Calculated properties

Compound	Symmetry	Functional	Permittivity at 633 nm (ε1)	Permittivity at 633 nm (ε2)
Rh2AuSn	Fm-3m	r²SCAN	-5.1	19
Gd2Be2GeSi	P-6m2	r²SCAN	6.7	18
V6WRh	Cmmm	r²SCAN	-3.9	28
Bi2Cu2InO4Se2	I4/mmm	r2SCAN+rVV10	7.0	1.6